- Sr3Zn3Ge4O14 (P1): MS2 calculated smallest direct gap 2.84 eV
- NaCuU2V2O12 (P21): r2SCANh calculated smallest direct gap 2.28 eV, theoretical density 4.69 g cm⁻³
- Sr2Mg2ON2 (R-3m, rhombohedral): HSE calculated smallest direct gap 3.31 eV
- PbPtSnO6 (P4_2nm, tetragonal): HSE calculated smallest direct gap 2.10 eV, calculated band gap including spin-orbit coupling 1.93 eV
- CsBa2Mo2ReO12 (C2/c): r²SCAN calculated smallest direct gap 3.64 eV
- ScIn(NH2)S2Cl (P2_1/m, monoclinic): HSE06+D3 calculated smallest direct gap 2.57 eV, calculated band gap including spin-orbit coupling 2.55 eV, theoretical density 3.52 g cm⁻³, signed distance to the hull of all other phases (positive above) 89 meV atom⁻¹
- WO3 (Pmn21): HSE calculated smallest direct gap 3.91 eV [lab value: WO3 (P21/c): smallest direct gap 3.5 eV (direct optical gap, photoelectrochemical)]
- Au3Ta7O19 (P6_3/m, hexagonal): HSE calculated smallest direct gap 2.48 eV, calculated band gap including spin-orbit coupling 1.89 eV, theoretical density 10.24 g cm⁻³, signed distance to the hull of all other phases (positive above) 81 meV atom⁻¹